Calculated properties

GFN1-xTB (tight binding) predicts that Y₃Si₆N₁₁ in P4bm, no. 100 (under biaxial strain of -2.25% in the (110) plane, other dimensions fixed) (remark: doubtful) has a direction-averaged hole mass m_h (harmonic mean) of 4.162 m_e.

r2SCAN predicts that AlGaInP₃ in Cm, no. 8 has an a-axis lattice constant of 13.14 Å, a unit-cell edge length b of 3.957 Å, a lattice constant c of 5.612 Å, a mass density of 3.832 g/cc, a mean nearest-neighbor separation of 2.390 Å and a β angle of the conventional unit cell of 115.3 °.

PBEsol gives NbWMoSi6 in Fmm2 a mass density of 7.293 g/cc, a mean nearest-neighbor separation of 2.615 Å, an a-axis lattice constant of 4.552 Å, a unit-cell edge length b of 7.931 Å, a lattice constant c of 13.65 Å and an average Nb-site bond length (10 nearest neighbors) of 2.637 Å.

r2SCAN gives Ta2Nb2AsP3 in C2 (remark: doubtful) a mean density of states in a window of roughly ±0.2 eV centred on E_F of 0.092 states/eV per atom.